DFT results

a zero-bias junction of FE ZrO2(111) (Pca2_1) with N-terminated MoN(0001) on both sides (6 cation planes thick, NiAs-type MoN strained to fit the film, abrupt single-domain model, polarization counted from cubic fluorite, at the interface that the polarization points toward) was studied in r2SCAN+rVV10 (remark: not checked against measurements; an electrode reconstructed; the film became distorted at an interface), where its areal density of contacts from the film's O to the electrode's N equals 4.4 per nm², its shortest length of contacts from the film's O to the electrode's N equals 1.35 Å, its mean length of contacts from the film's O to the electrode's N equals 1.36 Å, its areal density of contacts from the film's Zr to the electrode's N equals 13.1 per nm², its shortest length of contacts from the film's Zr to the electrode's N equals 2.29 Å and its mean length of contacts from the film's Zr to the electrode's N equals 2.48 Å.